Simulation summary

Formula, Space group, Case, Theory, Result
Rh2RuSn3U3, No. 174, +1.5% equibiaxial strain in (0001), PBEsol, out-of-plane strain normal to (0001) -1.777 %
NiMn2TiO6, R3, -, PBEsol, B0 199 GPa